[vdW-DF2] tetragonal LaRuPtSi2 (P4/nmm): near-Fermi-level density of states (DOS, window half-width ≈ 0.2 eV) = 0.465 states/eV per atom
[mBEEF] tetragonal CaSc2Pt3 (P4/mmm), -1.5% uniaxial strain along [001]: near-Fermi-level density of states (DOS, window half-width ≈ 0.2 eV) = 0.537 states/eV per atom
[HSE] tetragonal PtAuNiGa (P4/nmm): near-Fermi-level density of states (DOS, window half-width ≈ 0.2 eV) = 0.326 states/eV per atom
[r²SCAN] orthorhombic Sr4AgCu3 (Pmm2), +1% uniaxial strain along [100], other dimensions held: near-Fermi-level density of states (DOS, window half-width ≈ 0.2 eV) = 0.541 states/eV per atom, energy relative to the unstrained structure = 0.204 meV/atom, uniaxial stress σ (positive in tension) = 0.423 GPa
[revTPSS] tetragonal Ti2RuSi2 (P4/mbm), -2.4% uniaxial strain along [100], other dimensions held: near-Fermi-level density of states (DOS, window half-width ≈ 0.2 eV) = 0.563 states/eV per atom
[r²SCAN] trigonal VWZn (P3m1): near-Fermi-level density of states (DOS, window half-width ≈ 0.2 eV) = 0.712 states/eV per atom, average band velocity magnitude at E_F = 3.068 10⁵ m/s
[GGA-PBEsol] tetragonal YbScRh2Te2 (P-4m2), +0.5% biaxial strain in the (001) plane (remark: doubtful: two programs disagree under PBEsol): near-Fermi-level density of states (DOS, window half-width ≈ 0.2 eV) = 0.575 states/eV per atom
[r²SCAN] orthorhombic MnNi5 (Cmmm): near-Fermi-level density of states (DOS, window half-width ≈ 0.2 eV) = 0.630 states/eV per atom, near-E_F spin polarization = -55.59 %, highest spin moment of any atom = 3.544 μB
[TPSS] hexagonal CrN (P6_3/mmc): near-Fermi-level density of states (DOS, window half-width ≈ 0.2 eV) = 0.687 states/eV per atom
[r2SCAN-L] Hf2SnSe4Te2 (C2/m), on the lattice of Hf2TiSe4Te2: near-Fermi-level density of states (DOS, window half-width ≈ 0.2 eV) = 0.205 states/eV per atom
[GW (G0W0@PBE)] cubic Fe (Fm-3m), +1% uniaxial strain along [111] (remark: doubtful: the k-mesh, or the interpolation on it, may be too coarse): near-Fermi-level density of states (DOS, window half-width ≈ 0.2 eV) = 1.621 states/eV per atom
[DFT-LDA] trigonal Sn2MoSe2Te4 (P3m1): near-Fermi-level density of states (DOS, window half-width ≈ 0.2 eV) = 0.486 states/eV per atom
[r2SCAN+rVV10] Hf3Mn2Pd (P4/mmm): near-Fermi-level density of states (DOS, window half-width ≈ 0.2 eV) = 0.389 states/eV per atom
[r²SCAN] monoclinic Hg2InGa4 (C2/m): near-Fermi-level density of states (DOS, window half-width ≈ 0.2 eV) = 0.388 states/eV per atom
[mBEEF] rhombohedral HfInTe2 (R-3m): near-Fermi-level density of states (DOS, window half-width ≈ 0.2 eV) = 0.528 states/eV per atom, average band velocity magnitude at E_F = 5.808 10⁵ m/s
[OFR2] hexagonal Nb2PbC (P6_3/mmc), on the lattice of Nb2GaC: near-Fermi-level density of states (DOS, window half-width ≈ 0.2 eV) = 0.410 states/eV per atom
[rev-vdW-DF2] VTiTaSi3 (Imm2): near-Fermi-level density of states (DOS, window half-width ≈ 0.2 eV) = 0.719 states/eV per atom
[vdW-DF] cubic ZrN: near-Fermi-level density of states (DOS, window half-width ≈ 0.2 eV) = 0.352 states/eV per atom, average band velocity magnitude at E_F = 9.786 10⁵ m/s
[r2SCAN+rVV10] tetragonal TiCu2Al5 (I4/mmm): near-Fermi-level density of states (DOS, window half-width ≈ 0.2 eV) = 0.331 states/eV per atom
[GGA-PBEsol] Ru3Co2Rh3 (Pmm2), at 7.5 GPa: near-Fermi-level density of states (DOS, window half-width ≈ 0.2 eV) = 1.208 states/eV per atom, near-E_F spin polarization = 2.45 %, highest spin moment of any atom = 1.141 μB
[SCAN] tetragonal CoZn6Pd (P4/mmm), at 20 GPa: near-Fermi-level density of states (DOS, window half-width ≈ 0.2 eV) = 0.435 states/eV per atom
[mBEEF] NiS2 (Pnnm): near-Fermi-level density of states (DOS, window half-width ≈ 0.2 eV) = 0.786 states/eV per atom
[GGA-PBEsol] tetragonal PuOF (P4/nmm) (remark: doubtful): near-Fermi-level density of states (DOS, window half-width ≈ 0.2 eV) = 1.645 states/eV per atom, near-E_F spin polarization = 100 %, highest spin moment of any atom = 4.298 μB
[TPSS] hexagonal Co3Cu (P6_3/mmc): near-Fermi-level density of states (DOS, window half-width ≈ 0.2 eV) = 0.852 states/eV per atom, near-E_F spin polarization = -63.94 %, highest spin moment of any atom = 1.695 μB
[HSE] tetragonal Cd2SnS2Te (I4/mmm), on the lattice of Pb2SnS2Te: near-Fermi-level density of states (DOS, window half-width ≈ 0.2 eV) = 0.079 states/eV per atom
[r²SCAN] cubic TiAuNiGa (F-43m): near-Fermi-level density of states (DOS, window half-width ≈ 0.2 eV) = 0.574 states/eV per atom, average band velocity magnitude at E_F = 4.222 10⁵ m/s
[HSE] orthorhombic WAlO4 (Cmmm), +1.5% biaxial strain in the (001) plane, other dimensions held: near-Fermi-level density of states (DOS, window half-width ≈ 0.2 eV) = 0.057 states/eV per atom, energy relative to the unstrained structure = 8.455 meV/atom, half-trace of the in-plane stress tensor (compression negative) = 8.859 GPa
[r²SCAN] Ba2OsP2 (I4/mmm), at 4 GPa: near-Fermi-level density of states (DOS, window half-width ≈ 0.2 eV) = 0.421 states/eV per atom, near-E_F spin polarization = -43.03 %, highest spin moment of any atom = 0.394 μB
[DFT-LDA] rhombohedral Sc2FeCo3 (R-3m), +1.6% biaxial strain in the (0001) plane: near-Fermi-level density of states (DOS, window half-width ≈ 0.2 eV) = 0.988 states/eV per atom, near-E_F spin polarization = -10.67 %, highest spin moment of any atom = 1.594 μB
[MS-B86bl] rhombohedral GeBi2Se2Te2 (R-3m), at 6 GPa (remark: doubtful): near-Fermi-level density of states (DOS, window half-width ≈ 0.2 eV) = 0.380 states/eV per atom
[PBEsol+SOC] ScNiGa5 (P4/mmm): near-Fermi-level density of states (DOS, window half-width ≈ 0.2 eV) = 0.354 states/eV per atom
[BEEF-vdW] monoclinic Ba2PtCu (P2_1/m): near-Fermi-level density of states (DOS, window half-width ≈ 0.2 eV) = 0.623 states/eV per atom, relative energy vs. the R3m polymorph = -20.71 meV/atom